Simulation summary

Within harmonic transition-state theory on r2SCAN+rVV10//rev-vdW-DF2, the conversion of adsorbed NH2 and adsorbed oxygen into adsorbed NH and adsorbed OH on Rh(211) (remark: the same calculation in rev-vdW-DF2 missed its lab check on barriers; the slab's lower magnetic state isn't used) is found to have a common logarithm of the rate constant of the forward reaction in s⁻¹ per site, at 200 °C and unit coverages of 2.4, a common logarithm of the rate constant of the forward reaction in s⁻¹ per site, at 300 °C and unit coverages of 4.2, a common logarithm of the rate constant of the forward reaction in s⁻¹ per site, at 400 °C and unit coverages of 5.4 and a log10(k_rev/s⁻¹) at 300 °C, per site at unit coverages of 4.2.
Within harmonic transition-state theory on RPBE//rev-vdW-DF2, the reaction Ir(acac)3* + O* → Ir(acac)2* + CH3C(O)2CHC(CH3)O* on Ir(111) (acac: acetylacetonate) (remark: the path may rise further; the barrier may be far too high, as the path may not begin at the reactant's lowest pose; only an estimate, as no saddle converged) is found to have a common logarithm of the rate constant of the forward reaction in s⁻¹ per site, at 200 °C and unit coverages of -6.2, a common logarithm of the rate constant of the forward reaction in s⁻¹ per site, at 300 °C and unit coverages of -2.8, a common logarithm of the rate constant of the forward reaction in s⁻¹ per site, at 400 °C and unit coverages of -0.5 and a log10(k_rev/s⁻¹) at 300 °C, per site at unit coverages of -6.1.
the reaction CuCl* + H* → Cu* + HCl* on Al-terminated θ-CuAl2(001) was studied in harmonic transition-state theory on rev-vdW-DF2 (remark: this method missed its lab check on barriers; a lower minimum lies just before the saddle), where its common logarithm of the rate constant of the forward reaction in s⁻¹ per site, at 200 °C and unit coverages equals -3.6, its common logarithm of the rate constant of the forward reaction in s⁻¹ per site, at 300 °C and unit coverages equals -0.6 and its common logarithm of the rate constant of the forward reaction in s⁻¹ per site, at 400 °C and unit coverages equals 1.6.
Within harmonic transition-state theory on optB88-vdW//rev-vdW-DF2, the reaction Si(CH3)2(N(C(CH3)(NCH(CH3)2))(CH(CH3)2))* → iPr-amd* + Si(CH3)2* on Cu(111) (iPr-amd: N,N'-diisopropylacetamidinate) (remark: the same calculation in rev-vdW-DF2 missed its lab check on barriers) is found to have a decadic logarithm of the forward rate coefficient in s⁻¹ at 200 °C of 5.7, a decadic logarithm of the forward rate coefficient in s⁻¹ at 300 °C of 7.0, a decadic logarithm of the forward rate coefficient in s⁻¹ at 400 °C of 7.8 and a log10(k_rev/s⁻¹) at 300 °C, per site at unit coverages of 8.0.
Within harmonic transition-state theory on rev-vdW-DF2, the elementary step TiBr4* + AlH3* → AlH3Br* + TiBr3* on Al-terminated Al3Ti(110) (remark: this method missed its lab check on barriers; the program warned about an electronic state) is found to have a common logarithm of the rate constant of the forward reaction in s⁻¹ per site, at 200 °C and unit coverages of 7.3, a common logarithm of the rate constant of the forward reaction in s⁻¹ per site, at 300 °C and unit coverages of 8.2, a common logarithm of the rate constant of the forward reaction in s⁻¹ per site, at 400 °C and unit coverages of 8.8 and a log10(k_rev/s⁻¹) at 300 °C, per site at unit coverages of 8.3.
the conversion of adsorbed HCOOH and adsorbed oxygen into adsorbed HCOO and adsorbed OH on W(110) was studied in harmonic transition-state theory on rev-vdW-DF2 (remark: this method missed its lab check on barriers), where its common logarithm of the rate constant of the forward reaction in s⁻¹ per site, at 200 °C and unit coverages equals 9.6, its common logarithm of the rate constant of the forward reaction in s⁻¹ per site, at 300 °C and unit coverages equals 10.2, its common logarithm of the rate constant of the forward reaction in s⁻¹ per site, at 400 °C and unit coverages equals 10.6 and its log10(k_rev/s⁻¹) at 300 °C, per site at unit coverages equals 11.6.
Within harmonic transition-state theory on rev-vdW-DF2, the reaction CCHC* → CHC* + C* on Ru(0001) precovered with 3.9 CN per nm² (1.02 nm² surface supercell) (remark: this method missed its lab check on clean surfaces' barriers; the layer rearranges into a higher form than its reference, and a lower one may exist) is found to have a decadic logarithm of the forward rate coefficient in s⁻¹ at 200 °C of 1.9, a decadic logarithm of the forward rate coefficient in s⁻¹ at 300 °C of 3.9 and a decadic logarithm of the forward rate coefficient in s⁻¹ at 400 °C of 5.4.
the dissociation of adsorbed BH2 into adsorbed BH and H on Mo(110) was studied in harmonic transition-state theory on RPBE//rev-vdW-DF2, where its decadic logarithm of the forward rate coefficient in s⁻¹ at 200 °C equals 9.6, its decadic logarithm of the forward rate coefficient in s⁻¹ at 300 °C equals 10.3, its decadic logarithm of the forward rate coefficient in s⁻¹ at 400 °C equals 10.7 and its log10(k_rev/s⁻¹) at 300 °C, per site at unit coverages equals 11.0.
Within harmonic transition-state theory on r2SCAN+rVV10//rev-vdW-DF2, the reaction Sc(CH3CH(CH2)CH3)I2* → Sc(CH3C(CH2)CH3)I2* + H* on Al/Sc-terminated Al3Sc(111) (remark: the same calculation in rev-vdW-DF2 missed its lab check on barriers; the barrier may be too low, as DFT didn't follow the whole path) is found to have a decadic logarithm of the forward rate coefficient in s⁻¹ at 200 °C of 7.0, a decadic logarithm of the forward rate coefficient in s⁻¹ at 300 °C of 8.0, a decadic logarithm of the forward rate coefficient in s⁻¹ at 400 °C of 8.8 and a log10(k_rev/s⁻¹) at 300 °C, per site at unit coverages of 6.2.
Within harmonic transition-state theory on RPBE//rev-vdW-DF2, the reaction Ti(NH3)CpCl3* → TiCpCl3* + NH3* on N/Ti-terminated TiN(100) is found to have a decadic logarithm of the forward rate coefficient in s⁻¹ at 200 °C of 9.3, a decadic logarithm of the forward rate coefficient in s⁻¹ at 300 °C of 10.0, a decadic logarithm of the forward rate coefficient in s⁻¹ at 400 °C of 10.4 and a log10(k_rev/s⁻¹) at 300 °C, per site at unit coverages of 6.6.
the reaction MoF6* + Si* → MoF5* + SiF* on Si-terminated tetragonal MoSi2(112) precovered with 16.9 Si per nm² (1.24 nm² cell) was studied in harmonic transition-state theory on rev-vdW-DF2 (remark: this method missed its lab check on clean surfaces' barriers; the layer rearranges into a lower form than its reference; the surface itself rearranges; the layer has a lower arrangement that the search missed; the path may rise further; only an estimate, as no saddle converged; may be too fast, as any rise to the separated fragments isn't counted), where its common logarithm of the rate constant of the forward reaction in s⁻¹ per site, at 200 °C and unit coverages equals -1.6, its common logarithm of the rate constant of the forward reaction in s⁻¹ per site, at 300 °C and unit coverages equals 0.9 and its common logarithm of the rate constant of the forward reaction in s⁻¹ per site, at 400 °C and unit coverages equals 2.7.
the reaction Ti(CH3)Cl2* → TiCl2* + CH3* on Al-terminated γ-TiAl(110) was studied in harmonic transition-state theory on optB88-vdW//rev-vdW-DF2 (remark: the same calculation in rev-vdW-DF2 missed its lab check on barriers; the saddle has no imaginary mode on a rigid slab; the saddle is mainly another motion than the bond's breaking), where its decadic logarithm of the forward rate coefficient in s⁻¹ at 200 °C equals 6.0, its decadic logarithm of the forward rate coefficient in s⁻¹ at 300 °C equals 7.2, its decadic logarithm of the forward rate coefficient in s⁻¹ at 400 °C equals 8.1 and its log10(k_rev/s⁻¹) at 300 °C, per site at unit coverages equals 8.0.
Al(CH3CH(CH2)CH3)2 + RhCl3 → Al(CH3CH(CH2)CH3)2Cl + RhCl2 (all species adsorbed, RhAl(110), Al/Rh termination) was studied in harmonic transition-state theory on RPBE//rev-vdW-DF2, where its common logarithm of the rate constant of the forward reaction in s⁻¹ per site, at 200 °C and unit coverages equals 9.2, its common logarithm of the rate constant of the forward reaction in s⁻¹ per site, at 300 °C and unit coverages equals 9.9 and its common logarithm of the rate constant of the forward reaction in s⁻¹ per site, at 400 °C and unit coverages equals 10.4.
Within harmonic transition-state theory on r2SCAN+rVV10//rev-vdW-DF2, the reaction Ta(NH)Cl2* → Ta(HCl)NCl* on N-terminated ε-TaN(10-11) (remark: the same calculation in rev-vdW-DF2 missed its lab check on barriers; only an estimate, as no saddle converged; further bonds break past the saddle) is found to have a decadic logarithm of the forward rate coefficient in s⁻¹ at 200 °C of -14.4, a decadic logarithm of the forward rate coefficient in s⁻¹ at 300 °C of -9.5, a decadic logarithm of the forward rate coefficient in s⁻¹ at 400 °C of -6.0 and a log10 of the reverse rate coefficient in s⁻¹ at 300 °C of 11.4.
Within harmonic transition-state theory on r2SCAN+rVV10//rev-vdW-DF2, the reaction CH3C(CH2)(CH3)N* → CH3C(CH3)N* + CH2* on Si-terminated Mo3Si(110) (remark: the same calculation in rev-vdW-DF2 missed its lab check on barriers) is found to have a decadic logarithm of the forward rate coefficient in s⁻¹ at 200 °C of -1.2, a decadic logarithm of the forward rate coefficient in s⁻¹ at 300 °C of 1.3, a decadic logarithm of the forward rate coefficient in s⁻¹ at 400 °C of 3.1 and a log10(k_rev/s⁻¹) at 300 °C, per site at unit coverages of 3.7.
Within harmonic transition-state theory on rev-vdW-DF2, the reaction Ti(CH3)2(Cp)* → Ti(CH3)2* + (Cp)* on Si-terminated C54-TiSi2(111) (remark: this method missed its lab check on barriers; the path may rise further; only an estimate, as no saddle converged) is found to have a decadic logarithm of the forward rate coefficient in s⁻¹ at 200 °C of 0.8, a decadic logarithm of the forward rate coefficient in s⁻¹ at 300 °C of 2.8 and a decadic logarithm of the forward rate coefficient in s⁻¹ at 400 °C of 4.3.
the reaction CH3C(CH)O* → CH3CCH* + O* on Si-terminated CoSi2(111) was studied in harmonic transition-state theory on RPBE//rev-vdW-DF2, where its decadic logarithm of the forward rate coefficient in s⁻¹ at 200 °C equals -3.1, its decadic logarithm of the forward rate coefficient in s⁻¹ at 300 °C equals -0.4, its decadic logarithm of the forward rate coefficient in s⁻¹ at 400 °C equals 1.5 and its log10(k_rev/s⁻¹) at 300 °C, per site at unit coverages equals 2.6.
Within harmonic transition-state theory on rev-vdW-DF2, the reaction Hacac* → acac* + H* on Si-terminated PtSi(011) (axes b < a < c) (Hacac: acetylacetone (enol), acac: acetylacetonate) (remark: this method missed its lab check on barriers) is found to have a decadic logarithm of the forward rate coefficient in s⁻¹ at 200 °C of 4.5, a decadic logarithm of the forward rate coefficient in s⁻¹ at 300 °C of 6.2, a decadic logarithm of the forward rate coefficient in s⁻¹ at 400 °C of 7.4, a log10(k_rev/s⁻¹) at 300 °C, per site at unit coverages of -0.8 and a log10 of the fraction of gas-phase collisions with the surface that lead to reaction at 300 °C of 0.0.
the reaction Mo(HN(CH3)2)(N(CH3)2)3(NH)* → Mo(N(CH3)2)3(NH)* + HN(CH3)2* on Mo/N-terminated β-Mo2N(001) was studied in harmonic transition-state theory on RPBE//rev-vdW-DF2 (remark: the barrier may be too low, as DFT didn't follow the whole path; a much lower path may exist; the saddle is mainly another motion than the bond's breaking), where its decadic logarithm of the forward rate coefficient in s⁻¹ at 200 °C equals 5.4, its decadic logarithm of the forward rate coefficient in s⁻¹ at 300 °C equals 7.3, its decadic logarithm of the forward rate coefficient in s⁻¹ at 400 °C equals 8.5 and its log10(k_rev/s⁻¹) at 300 °C, per site at unit coverages equals -7.4.
the reaction Ru(acac)2(CO)2* → Ru(CH3C(O)CC(CH3)O)(acac)(CO)2* + H* on Al-terminated RuAl(100) (acac: acetylacetonate) was studied in harmonic transition-state theory on r2SCAN+rVV10//rev-vdW-DF2 (remark: the same calculation in rev-vdW-DF2 missed its lab check on barriers), where its decadic logarithm of the forward rate coefficient in s⁻¹ at 200 °C equals 6.5, its decadic logarithm of the forward rate coefficient in s⁻¹ at 300 °C equals 7.7, its decadic logarithm of the forward rate coefficient in s⁻¹ at 400 °C equals 8.6 and its log10 of the fraction of gas-phase collisions with the surface that lead to reaction at 300 °C equals 0.0.
the reaction Co(Me-amd)* → Co* + Me-amd* on Co/Si-terminated CoSi(100) (Me-amd: N,N'-dimethylacetamidinate) was studied in harmonic transition-state theory on r2SCAN+rVV10//rev-vdW-DF2 (remark: the same calculation in rev-vdW-DF2 missed its lab check on barriers; the energy of spin polarization is rev-vdW-DF2's; the slab's lower magnetic state isn't used), where its decadic logarithm of the forward rate coefficient in s⁻¹ at 200 °C equals 5.2, its decadic logarithm of the forward rate coefficient in s⁻¹ at 300 °C equals 6.5, its decadic logarithm of the forward rate coefficient in s⁻¹ at 400 °C equals 7.5 and its log10(k_rev/s⁻¹) at 300 °C, per site at unit coverages equals 9.9.
Cl loss from cyclic CH(SiCl3)CHCHCHCH* to cyclic CH(SiCl2)CHCHCHCH* and adsorbed Cl on Si-terminated TaSi2(10-12) was studied in harmonic transition-state theory on r2SCAN+rVV10//rev-vdW-DF2 (remark: the same calculation in rev-vdW-DF2 missed its lab check on barriers), where its decadic logarithm of the forward rate coefficient in s⁻¹ at 200 °C equals -3.0, its decadic logarithm of the forward rate coefficient in s⁻¹ at 300 °C equals -0.2, its decadic logarithm of the forward rate coefficient in s⁻¹ at 400 °C equals 1.8, its log10(k_rev/s⁻¹) at 300 °C, per site at unit coverages equals -8.0 and its log10 of the fraction of gas-phase collisions with the surface that lead to reaction at 300 °C equals -6.9.
Within harmonic transition-state theory on rev-vdW-DF2, the reaction HiPr-amd* → iPr-amd* + H* on Al/Ni-terminated NiAl(110) (HiPr-amd: N,N'-diisopropylacetamidine, iPr-amd: N,N'-diisopropylacetamidinate) (remark: this method missed its lab check on barriers) is found to have a decadic logarithm of the forward rate coefficient in s⁻¹ at 200 °C of 7.7, a decadic logarithm of the forward rate coefficient in s⁻¹ at 300 °C of 8.5, a decadic logarithm of the forward rate coefficient in s⁻¹ at 400 °C of 9.1, a log10(k_rev/s⁻¹) at 300 °C, per site at unit coverages of 6.0 and a log10 of the fraction of gas-phase collisions with the surface that lead to reaction at 300 °C of 0.0.
AlH2(N(CH3)2)* → AlH(N(CH3)2)* + H* on Al-terminated Al3Ta(110) was studied in harmonic transition-state theory on optB88-vdW//rev-vdW-DF2 (remark: the same calculation in rev-vdW-DF2 missed its lab check on barriers), where its decadic logarithm of the forward rate coefficient in s⁻¹ at 200 °C equals 6.6, its decadic logarithm of the forward rate coefficient in s⁻¹ at 300 °C equals 7.9, its decadic logarithm of the forward rate coefficient in s⁻¹ at 400 °C equals 8.9 and its log10 of the fraction of gas-phase collisions with the surface that lead to reaction at 300 °C equals 0.0.
C2H6(ads) → C2H5(ads) + H(ads) on Si-terminated IrSi(011) (axes b < a < c) was studied in harmonic transition-state theory on RPBE//rev-vdW-DF2 (remark: the reactant is unbound in this method, so this means little), where its decadic logarithm of the forward rate coefficient in s⁻¹ at 200 °C equals -0.6, its decadic logarithm of the forward rate coefficient in s⁻¹ at 300 °C equals 1.4 and its decadic logarithm of the forward rate coefficient in s⁻¹ at 400 °C equals 2.9.
Ni(CH2CCH2)* dissociation to Ni* + CH2CCH2* over Si-terminated NiSi2(111) was studied in harmonic transition-state theory on optB88-vdW//rev-vdW-DF2 (remark: the same calculation in rev-vdW-DF2 missed its lab check on barriers; the saddle has no imaginary mode on a rigid slab), where its decadic logarithm of the forward rate coefficient in s⁻¹ at 200 °C equals 10.6, its decadic logarithm of the forward rate coefficient in s⁻¹ at 300 °C equals 11.0, its decadic logarithm of the forward rate coefficient in s⁻¹ at 400 °C equals 11.3 and its log10(k_rev/s⁻¹) at 300 °C, per site at unit coverages equals 8.8.